SnP2 in Pa-3, no. 205
functional: GGA-PBEsol
lowest optical phonon at the zone centre (negative if imaginary): 60.32 cm⁻¹